compound, system, functional, remark, result
lithium-doped ZnTe (F-43m) with a dopant concentration of 2.8×10²⁰ atoms/cm³ (1.56% of the zinc replaced), "periodic dopant array, charge state q = 0, cell fixed to the undoped r2SCAN+rVV10 lattice, no SOC", LAK on r2SCAN geometries, not checked against measurements, "rms hole–defect scattering matrix element of the dopant multiplied by supercell volume Ω, for q = 0.45 Å⁻¹ at 0.14 eV from the valence band maximum 19 eV Å³"
calcium-doped InAs (F-43m) with a dopant concentration of 2.8×10²⁰ atoms/cm³ (1.56% of the indium replaced), "periodic dopant array, charge state q = 0, cell fixed to the undoped r2SCAN+rVV10 lattice, no SOC", LAK on r2SCAN geometries, not checked against measurements, "rms hole–defect scattering matrix element of the dopant multiplied by supercell volume Ω, for q = 0.45 Å⁻¹ at 0.17 eV from the valence band maximum 28 eV Å³"